GGA-PBEsol gives In2GaAl3N6 (Cm) (+3% shear strain between [100] and [010]) an average nearest-neighbor distance of 1.938 angstrom, a minimum distance from Ga to its nearest neighbors of 1.937 angstrom and a longest Ga bond length in the first coordination shell of 2.019 angstrom.

GGA-PBE gives PtAg3 (Pm-3m, #221) an average nearest-neighbor distance of 2.891 angstrom, a lattice parameter a of 4.088 angstrom and a ⟨d⟩ from the Ag site to its 12 NNs of 2.891 angstrom.